Simulation summary

Task: estimate the rev-vdW-DF2 result for CH3CH2I(ad) → CH2CH2I(ad) + H(ad) on Cp/Ru(0001) (Cp precoverage 1.9 × 10¹⁴ cm⁻²) (in-plane cell area 1.59 nm²) (remark: the saddle is mainly another motion than the bond's breaking; a reactant or product has no intact minimum; further bonds break past the saddle).
Answer: C-H distance in the transition state (breaking bond) 1.16 Å, magnitude of the transition state's imaginary frequency (rigid slab) 85 cm-1, net Bader charge on the adsorbate in the transition state -0.12 e and zero-point correction to the forward barrier -0.08 eV

Task: estimate the rev-vdW-DF2 result for the reaction Ti(N(CH3)2)3(Cp)* → Ti(cyclo[CCHCHCHCH])(N(CH3)2)3* + H* on Si-terminated C54-TiSi2(111) precovered with 8.8 Cl per nm² (in-plane cell area 1.82 nm²) (remark: the surface itself rearranges; counts from the reactant's rearranged layer; the top may be too high, as its layer is in a higher form than the reactant's; may include a further rebuilding of the surface).
Answer: C-H distance in the transition state (breaking bond) 2.44 Å, magnitude of the transition state's imaginary frequency (rigid slab) 25 cm-1, net Bader charge on the adsorbate in the transition state -0.31 e and zero-point correction to the forward barrier -0.25 eV

Task: estimate the rev-vdW-DF2 result for CH3* → CH2* + H* on Si/Ti-terminated Ti5Si3(0001) (remark: the program warned about an electronic state).
Answer: C-H distance in the transition state (breaking bond) 1.54 Å, magnitude of the transition state's imaginary frequency (rigid slab) 923 cm-1 and zero-point correction to the forward barrier -0.18 eV

Q: What does rev-vdW-DF2 give for the reaction RhCp(CO)2* → Rh(cyclo[CCHCHCHCH])(CO)2* + H* on Rh(211) precovered with 7.9 NH per nm² (in-plane cell area 1.78 nm²) (remark: the barrier may be too low, as DFT didn't follow the whole path; DFT didn't follow the whole path; the saddle is mainly another motion than the bond's breaking)?
A: The C-H distance in the transition state (breaking bond) is 2.15 Å, the magnitude of the transition state's imaginary frequency (rigid slab) is 223 cm-1, the net Bader charge on the adsorbate in the transition state is -0.70 e and the zero-point correction to the forward barrier is -0.08 eV.

Task: estimate the rev-vdW-DF2 result for H loss from Ti(CH3)Cl3* to give Ti(CH2)Cl3* and H* on the Al-terminated (110) facet of Al3Ti already carrying 10.0 Cl adatoms per nm² (in-plane cell area 1.4 nm²) (remark: the layer has a lower arrangement that the search missed; the surface itself rearranges; the layer rearranges into a higher form than its reference, and a lower one may exist; may include a further rebuilding of the surface; a lower path may have been missed).
Answer: C-H distance in the transition state (breaking bond) 1.53 Å, magnitude of the transition state's imaginary frequency (rigid slab) 1280 cm-1, net Bader charge on the adsorbate in the transition state -0.85 e and zero-point correction to the forward barrier -0.12 eV

Task: estimate the rev-vdW-DF2 result for CHCCH* → CHCC* + H* on Al/Ru-terminated RuAl(110).
Answer: C-H distance in the transition state (breaking bond) 1.53 Å, magnitude of the transition state's imaginary frequency (rigid slab) 831 cm-1, net Bader charge on the adsorbate in the transition state -1.32 e and zero-point correction to the forward barrier -0.14 eV

Q: What does rev-vdW-DF2 give for the elementary step CHNH2* + * → CNH2* + H* on NiAl(100) with Al termination?
A: The C-H distance in the transition state (breaking bond) is 1.64 Å, the magnitude of the transition state's imaginary frequency (rigid slab) is 840 cm-1, the net Bader charge on the adsorbate in the transition state is -1.49 e and the zero-point correction to the forward barrier is -0.20 eV.